1. ZrMnAu6 (C2/m): r²SCAN N(EF) with SOC 0.36 per eV per atom
2. IrPtB (P21/m): r²SCAN N(EF) with SOC 0.35 per eV per atom, atomization energy per atom with SOC 6.11 eV per atom
3. Pa2Fe2Ge2C (C2/m): r²SCAN N(EF) with SOC 0.44 per eV per atom
4. ZrTiAu2Ge4 (P4mm): r²SCAN N(EF) with SOC 0.41 per eV per atom
5. AgNi5Te8 (F-43m): r²SCAN N(EF) with SOC 0.64 per eV per atom
6. Ba5IrSb2 (Pnma): r²SCAN+rVV10 N(EF) with SOC 0.20 per eV per atom
7. LaAuAsF (P4/nmm): r²SCAN N(EF) with SOC 0.007 per eV per atom
8. KBa2Os3O12 (R-3m): r²SCAN N(EF) with SOC 0.12 per eV per atom